At the r²SCAN level, monoclinic In4GaAlP6 (space group Cm) (+1.5% strain applied along the [100] axis) shows a directionally averaged hole effective mass (harmonic mean) of 0.216 m_0.